First-principles data

Task: estimate the r²SCAN+rVV10 with HSE06 band edges result for Al5C3N(0001) (P6_3/mmc)/MoSe2(0001) (P6_3/mmc), fit 2.
Answer: valence offset (film less substrate) 0.323 eV and conduction offset (film less substrate) 1.22 eV

Q: What does r²SCAN+rVV10 with HSE06 band edges give for CdF2(111) (Fm-3m)/ZnO(0001)A (P6_3mc)?
A: The valence offset (film less substrate) is -2.16 eV and the conduction offset (film less substrate) is 0.539 eV.

Task: estimate the r²SCAN+rVV10 with HSE06 band edges result for SrNb2O6(010) (P2_1/c)/CuAlSe2(110) (I-42d).
Answer: valence offset (film less substrate) -2.86 eV and conduction offset (film less substrate) -0.664 eV

Task: estimate the r²SCAN+rVV10 result for Fm-3m LaMg3(100) on P4/nmm SrHCl(001) (remark: this method failed a lab check: work of separation).
Answer: work of separation 0.358 J/m²